Crystal  Space group  System  Theory  Remark  Result
LaYGeI2  R3m  +3% biaxial strain in the (0001) plane  PBE+D3(BJ)  -  E_strain 13.14 meV per atom; average in-plane stress (σ_xx + σ_yy)/2 (tensile > 0) 2.021 GPa
NiTiSi  F4̄3m  -1.2% biaxial strain parallel to (110)  GW (G0W0 from PBE)  -  computed lowest direct bandgap 1.994 eV
NaLaRu2O6  I-42m  -  LAK  -  electronic DOS in a window of about ±0.2 eV centered on the Fermi energy 0.271 states/eV per atom; spin polarisation near the Fermi level -97.51 %; maximum site-projected spin moment 1.405 μB
WNb₃O₈  C2/m  -1.5% biaxial strain parallel to (001)  PBEsol  -  mean atomic volume 11 Å^3/atom
epsilon-SnAg₃  Pmmn  +1.5% biaxial strain parallel to (010)  PBEsol  doubtful  E_strain 3.656 meV per atom
TaMoN₂  P6₃/mmc  -  MACE-MPA-0 (machine-learned potential)  -  bulk elastic modulus 423 GPa
Mg₂SeSO₈  Amm2  -  SevenNet-0 (machine-learned potential)  -  softest optical mode frequency at q = 0 (negative if unstable) 119.8 cm⁻¹
SnGe₂O₆  C222  -  PBEsol  -  ΔE_f -1.5 eV per atom